Simulation summary

one Se atom on free-standing graphene with a V6 pore whose 6 edge carbons are each capped by one H (at the transition state for passing through) was studied in r2SCAN+rVV10, where its absolute height relative to the sheet midplane equals 0.75 Å, its Bader charge on Se equals -0.11 e, its magnetic moment in the PAW sphere of Se equals 0.00 μ_B, its minimum Se(guest)–C(sheet) distance equals 1.98 Å, its displacement of the most displaced sheet atom equals 1.79 Å and its energy cost of deforming the sheet equals 3.05 eV.
Within r2SCAN+rVV10//rev-vdW-DF2, SiBr₃I* → SiBr₂I* + Br* on the Si-terminated Mo₅Si₃(110) surface (remark: not checked against measurements) is found to have a ΔE of reaction with adsorbates at infinite separation of -1.76 eV.
Within DFT-r2SCAN, an In atom (bonded to 5 O; to 6 O without the defect; 1.78 Å from the defect) at an O vacancy (charge +2; the missing O was bonded to 3 In; nearest metals In at 1.8 Å, In at 2.1 Å, In at 2.5 Å, In at 3.3 Å and Ga at 3.3 Å) in amorphous In-Ga oxide (In:Ga = 2:1) (remark: not checked against measurements; a learned potential made the glass; includes a lasting rearrangement of the glass; without the cell's charged background, about 0.2 eV higher per unit of positive charge; with the core hole its sign may differ) is found to have an initial-state In 1s core-level binding energy shift relative to the In average in the defect-free film of -0.18 eV and an initial-state ΔBE(In 1s) vs. the same atom without the defect of 0.21 eV.
Within RPBE//rev-vdW-DF2, the reaction Rh(MeCp)(chd)* → Rh(cyclo[C(CH2)CHCHCHCH])(chd)* + H* on Rh(111) precovered with 1.3 (MeCp) per nm² (1.57 nm² cell, chd: 1,3-cyclohexadiene) (remark: the reactant is unbound in this method, so this means little) is found to have an activation energy from the adsorbed reactant of 0.65 eV.
Within rev-vdW-DF2, the band of the antisymmetric C-H stretch of CH3 bonded to Mo and Si (2 modes per cell) at the reacting site after the step SiHMe3 → SiMe3* + H* on bare Mo(110) surface (1.1 nm² cell) (remark: not checked against measurements; the product may have lower forms) is found to have an infrared intensity I⊥ (per cell, field perpendicular to the surface plane) of 0.0 km/mol.
Within HSE06 ΔSCF on r2SCAN+rVV10 geometries, a surface S atom (bonded to H and Zn, and to In of the adsorbate; donating an H bond to S; 0.1 Å below the adsorbate-free surface's top heavy atom; one of 2 alike) beside the adsorbed product of the step S-H* + InMe3 → S-InMe2* + CH4 on zb-ZnS(110) with one H₂S per outermost Zn, 1/3 dissociated into SH + H (coverage 0.82 per nm²) (remark: its lab check passed, but had no case like this; the surface is metastable, as it has a lower form; the product may have lower forms) is found to have an EB(S 2p3/2) (adsorbate-free surface E_vac = 0, calibrated to one experimental line) of 167.08 eV and a XPS chemical shift of S 2p3/2 from the substrate component of 0.72 eV.
The C(O)–C(O) center in HfZrO₄ (Pc, no. 7) (polar orthorhombic phase, Hf and Zr in alternate (001) planes, charge -1, spin 1/2, on the O site with 2 Hf and 2 Zr at a mean 2.19 Å and the O site with 2 Hf and 2 Zr at a mean 2.19 Å, about C1 symmetry, nucleus: Hf with 6 O at 2.04 to 2.28 Å and 1 C at 2.48 Å, 3.55 Å from the atom with the most spin, mean of 2 alike) was studied in DFT-HSE06 (remark: hardly checked against measurements for such a metal; this charge is never the stable one; the orbital term is left out, and may be large; the isotropic part lacks core polarization), where its ¹⁷⁷Hf Fermi contact hyperfine interaction equals 79.0 MHz and its ¹⁷⁷Hf anisotropic hyperfine parameter b (A∥ = a + 2b) equals 5.51 MHz.
Ti(N(CH3)2)3Cp adsorbed on Si-terminated C54-TiSi2(111) precovered with 2.8 (Cp) per nm² (1.82 nm² cell) was studied in optB88-vdW//rev-vdW-DF2 (remark: the same calculation in rev-vdW-DF2 missed its lab check on clean surfaces), where its formation energy referenced to the free CpTi(N(CH₃)₂)3 molecule equals -0.95 eV.
Within DFT-HSE06, the point defect Hg(Ge) in Ge-I (at the measured lattice, charge 0, spin 1, about C3v symmetry, nucleus: Ge with 3 Ge at 2.42 to 2.44 Å and 1 Hg at 2.57 Å, 2.57 Å from the atom with the most spin, mean of 3 alike) (remark: the ground state is unsure; probably depends on the cell's size; sensitive to the k-mesh) is found to have a site spin magnetisation (Voronoi-cell integration) of 0.190 electrons, an integrated s spin density inside the atomic PAW sphere of 0.009 electrons, a PAW-sphere p spin population of the atom of 0.103 electrons and an integrated d spin density inside the atomic PAW sphere of 0.003 electrons.
the gas-phase exchange SiH₂I₂ + Si(CH₃)₃(N(CH₃)₂) = SiHI₂N(CH₃)₂ + SiH(CH₃)₃ was studied in ωB97X-D3(BJ), where its entropy of the singlet transition state relative to the separated reactants at 298 K and 1 bar equals -213.5 J/(mol K) and its ZPE(TS) − ΣZPE(isolated reactants) for the singlet path equals 10.7 kJ mol⁻¹.
The La(Al)–Cuᵢ center in sapphire (Al₂O₃) (charge 0, spin 1/2, about C1 symmetry, nucleus: Al with 6 O at 1.77 to 2.11 Å, 4.08 Å from the atom with the most spin) was studied in DFT-HSE06 (remark: this charge is never the stable one; the isotropic part lacks core polarization), where its isotropic ²⁷Al HFCC equals 32.7 MHz and its axial part b of the aluminum-27 hyperfine interaction (A∥ = A_iso + 2b) equals 1.57 MHz.
Within r2SCAN ΔSCF on r2SCAN+rVV10 geometries, a C atom (in C4H12N2Sb; bonded to 3 H and N; one of 4 alike) of the adsorbed product of the step O-H* + Sb(NMe2)3 → O-Sb(NMe2)2* + HNMe2 on OH-terminated α-cristobalite SiO₂(101) bearing 4.9 single Si–OH groups per square nanometer (coverage 0.61 per nm²) (remark: its lab check passed, but had no case like this; the product may have lower forms; less sure, as electrons probably drifted into a level that the hole pulls down) is found to have an EB(C 1s) (adsorbate-free surface E_vac = 0, calibrated to one experimental line) of 291.07 eV.
SiCl₄(ads) → SiCl₃(ads) + Cl(ads) on Si-terminated RhSi(011), MnP structure with axes b < a < c, at an F precoverage of 10.1 nm⁻² (1.58 nm² cell) was studied in rev-vdW-DF2 (remark: the layer has a lower arrangement that the search missed; the saddle has no imaginary mode on a rigid slab; the surface itself rearranges; counts from the reactant's rearranged layer; the top may be too high, as its layer is in a higher form than the reactant's; may include a further rebuilding of the surface; the saddle is mainly another motion than the bond's breaking), where its Si-Cl separation at the saddle point for the dissociating bond equals 3.14 Å, its Bader charge on the adsorbate in the transition state (net) equals -0.18 e and its ZPE correction to Ea,fwd equals -0.02 eV.
Within DFT-r2SCAN, an O atom (bonded to 2 In and 1 Ga; 2.75 Å from the defect) at an O vacancy holding two H (charge 0; as two H on metals; the missing O was bonded to 2 In and 1 Ga; nearest metals Ga at 1.9 Å, Ga at 2.7 Å, In at 2.9 Å, Ga at 3.2 Å and In at 3.3 Å) in indium gallium oxide (amorphous, 1 In per 2 Ga) (remark: such values missed their lab check; a learned potential made the glass) is found to have a ¹⁷O quadrupolar coupling constant C_Q of 5.90 MHz and an electric field gradient asymmetry parameter of 0.26.
Within HSE06 on r2SCAN geometries, Si_P substitutional defect at a 30° Shockley partial with In core in InP (F4̄3m, no. 216) (Burgers vector 1/6⟨112⟩, line along ⟨110⟩, glide plane (111), core structure: glide set, with its core atoms paired along the line, one defect per 16.7 Å of line) (remark: not checked against measurements) is found to have a thermodynamically stable defect charge state at the core, EF at 65% of the band gap above the VBM of 1 e, a thermodynamically stable defect charge state in bulk, EF at 65% of the band gap above the VBM of -1 e and a Fermi level above the bulk VBM at which the defect in the bulk changes between charge states 0 and -1 of 0.14 eV.
The reaction La-O + CH3OH → La-OCH3 + H-O of one molecule with one La-O bond in amorphous La2Si2O7 (mean over 3 typical bonds) was studied in r2SCAN+rVV10 (remark: this method missed its lab check on reaction energies; a learned potential made the glass; the search is unsure in glasses with a metal), where its ΔrE relative to the infinitely separated molecule and glass, negative if exoergic equals 1.01 eV.
Within r2SCAN-D4//ωB97X-D3(BJ), the gas-phase oxidative addition RhH(CO)3 + H2S → RhH2(SH)(CO)3 (remark: the same calculation in ωB97M-V missed its lab check on activation energies) is found to have an activation enthalpy ΔH‡ at 298 K for the singlet pathway from isolated reactants of 15.5 kJ mol⁻¹.
Within RPBE//rev-vdW-DF2, the surface step SiH₃N(CH₃)₂(ads) → N(CH₃)₂(ads) + SiH₃(ads) on Ni/Si-terminated NiSi(111) with a preadsorbed acac coverage of 1.9 nm⁻² (1.54 nm² cell, acac: acetylacetonate) (remark: no saddle, and the path may rise further) is found to have an Ea,app along the proposed path (gas-phase reactant as reference) of 1.14 eV.
Within r2SCAN molecular dynamics, the recoil ejection of HfF5 from the surface of monoclinic HfO₂(1̄11) after fluorination to a coverage of 18.3 F/nm² (kick along the outward normal to the group HfF5 as a whole with ligands that it shared with its neighbours, which has 3 Hf-O and 7 F-Hf bonds to the surface and whose Hf lies 1.78 Å below the highest atom, 1.31 nm² cell at 0 K, one trajectory after a recoil of 11.4 eV, the departing fragment being the kicked atoms with any ligands that hung on them, less any that have broken away) (remark: may be off, as the trajectory didn't conserve energy well) is found to have an elevation gain of the departing fragment at 312.92 fs of 3.51 Å, an elevation gain of the departing fragment at 399.1 fs of 4.01 Å, an elevation gain of the departing fragment at 477.1 fs of 4.51 Å and an elevation gain of the departing fragment at 558.1 fs of 5.01 Å.
Within DFT-r2SCAN, an O atom (bonded to 1 In, 1 Ga and 2 Zn; 3.83 Å from the defect) at interstitial H (charge -1; as a hydroxyl; nearest metals Ga at 2.6 Å, Ga at 2.7 Å, In at 2.9 Å, Ga at 3.0 Å and Ga at 3.4 Å) in glassy InGaZnO₄ (remark: not checked against measurements; a learned potential made the glass; metals trap two of the electrons, and in HSE06 such forms are almost never as stable as charge +1; includes a lasting rearrangement of the glass; without the cell's charged background, about 0.2 eV higher per unit of positive charge; with the core hole its sign may differ) is found to have an initial-state O 1s core-level binding energy shift relative to the O average in the defect-free film of -0.32 eV and an initial-state ΔBE(O 1s) vs. the same atom without the defect of -0.35 eV.
Within LC-ωPBE-D3(BJ)/SMD//B3LYP-D4, the scission of the germanium–oxygen bond in Ge(OH)₃-OSiH₃ (a molecular model for the oxide of SiGe) by HF in water (4 further explicit waters, etchant at 1 mol/L, associative path) (remark: this method missed its lab check) is found to have a ΔGRC relative to isolated reactants (T = 25 °C) of 26.4 kJ mol⁻¹, a G(TS1) − G(separated reactants) for Ge–F formation at 25 °C of 44.4 kJ mol⁻¹, a relative free energy ΔG of the adduct IM1 at 25 °C (separated reactants taken as zero) of 28.6 kJ mol⁻¹, a Gibbs free energy of the second transition state (H transfer) relative to the separated reactants at 25 °C of 28.8 kJ mol⁻¹, a relative free energy at 25 °C of the adduct formed as the second intermediate, with the sum of the isolated reactants set to zero of 30.2 kJ mol⁻¹ and a relative Gibbs energy of TS3 (Ge-O scission, 25 °C, separated reactants = 0) of 37.3 kJ mol⁻¹.
An O atom (bonded to 2 In and 1 Ga at 1.86 to 2.20 Å) in amorphous In-Ga-Zn oxide (In:Ga:Zn = 3:2:1) (defect-free, quenched sample 5) was studied in LAK on r2SCAN geometries (remark: such values missed their lab check; a learned potential made the glass), where its ¹⁷O quadrupolar coupling constant C_Q equals 3.95 MHz.
substitutional vanadium at the Sn site in free-standing monolayer 1T-SnS₂ was studied in r2SCAN+rVV10, where its stable defect charge q (EF = midgap) equals 0.00 e.
Within RPBE, a Ge3≡Ge• dangling bond near the GeO₂/Ge(001) interface (0.9 Å into the Ge from interface 1, total charge 0, reaction: Ge-H + HCl → Ge-Cl + H2) (remark: one path at one site in one model; not checked against measurements) is found to have an activation barrier in the forward direction of 1.57 eV, a reverse barrier of 1.00 eV and a reaction energy ΔEr (EFS − EIS) of 0.57 eV.